| Formula | Case | Theory | Remark | 0 K thermochemical threshold energy [eV] |
|---|---|---|---|---|
| gas-phase dissociative electron attachment e⁻ + SnHEt2 → SnEt2 + H⁻ | - | CCSD(T)//ωB97X-D3(BJ) | not checked against measurements | 1.25 |
| the gas-phase dissociative ionization e⁻ + AuMe(C2H4) → AuMe⁺ + C2H4 + 2 e⁻ | - | PBE0-D3(BJ)//ωB97X-D3(BJ) | not checked against measurements | 10.59 |
| gas-phase electron-impact dissociative ionization Ge(SiH$_{3}$) + e⁻ → SiH$_{3}$⁺ + Ge + 2e⁻ | - | PBE0-D3(BJ)//ωB97X-D3(BJ) | not checked against measurements; an atom's spin-orbit lowering may be too small | 10.58 |
| the gas-phase ion-pair formation e⁻ + NbCl4(NCO) → NbCl3(NCO)⁺ + Cl⁻ + e⁻ | - | PBE0-D3(BJ)//ωB97X-D3(BJ) | not checked against measurements | 7.02 |
| electron-induced cleavage of a free FeO(OH)$_{2}$ molecule into neutral FeO(OH), the OH⁺ fragment ion and 2 outgoing electrons | - | CCSD(T)//ωB97X-D3(BJ) | not checked against measurements; some of this molecule's thresholds have a large triples correction; a ground state's spin is unsure | 15.88 |
| the gas-phase dissociative ionization e⁻ + Mo(EtCp)(CO)2(NO) → Mo(EtCp)(CO)(NO)⁺ + CO + 2 e⁻ | - | B2GP-PLYP-D3(BJ)//ωB97X-D3(BJ) | not checked against measurements; the double hybrid and the other functionals disagree; spin-contaminated | 9.91 |
| the gas-phase dissociative ionization e⁻ + WCl5(SH) → WCl4(SH)⁺ (rearranged) + Cl + 2 e⁻ | - | PBE0-D3(BJ)//ωB97X-D3(BJ) | not checked against measurements | 9.98 |
| the gas-phase dissociative electron attachment e⁻ + SiF3(O2CH) → SiF2(O2CH)⁻ (rearranged) + F | - | r2SCAN-D4//ωB97X-D3(BJ) | not checked against measurements | 4.37 |
| the gas-phase dissociative electron attachment e⁻ + SiHCl2I → SiCl2I⁻ + H | - | ωB97M-V//ωB97X-D3(BJ) | not checked against measurements | 0.62 |
| electron-attachment-induced fragmentation of an isolated Pt(O$_{2}$CH)$_{2}$ molecule into isomerized Pt(O$_{2}$CH)⁻ and O$_{2}$CH | - | B2GP-PLYP-D3(BJ)//ωB97X-D3(BJ) | not checked against measurements | 2.41 |
| gas-phase dissociative electron attachment e⁻ + SiMe2(OSiMe3)2 → (CH3)3SiOSi(CH3)OSi(CH3)3 + CH3⁻ | parent molecule: octamethyltrisiloxane | B2GP-PLYP-D3(BJ)//ωB97X-D3(BJ) | not checked against measurements | 4.03 |
| the gas-phase dissociative ionization e⁻ + HfCl3(NHtBu) → HfCl3⁺ + NHtBu + 2 e⁻ | - | ωB97M-V//ωB97X-D3(BJ) | not checked against measurements | 12.34 |
| gas-phase EI fragmentation pathway SeH(NH$_{2}$) + e⁻ → [SeH]⁺ + NH$_{2}$ + 2e⁻ | - | B2GP-PLYP-D3(BJ)//ωB97X-D3(BJ) | not checked against measurements | 11.99 |
| the gas-phase dissociative ionization e⁻ + Hnacnac → CH3NC(CH3)CHCCH3⁺ (rearranged) + NHMe + 2 e⁻ | parent molecule: N,N'-dimethyl-2,4-pentanediimine (enamine) | r2SCAN-D4//ωB97X-D3(BJ) | - | 9.35 |
| SiCl$_{3}$⁻ formation from Zn(SiCl$_{3}$)Cl by gas-phase DEA with loss of neutral ZnCl | - | r2SCAN-D4//ωB97X-D3(BJ) | not checked against measurements | 0.19 |
| gas-phase dissociative electron attachment e⁻ + HfEtCl2 → HfEtCl⁻ + Cl | - | CCSD(T)//ωB97X-D3(BJ) | not checked against measurements | 4.30 |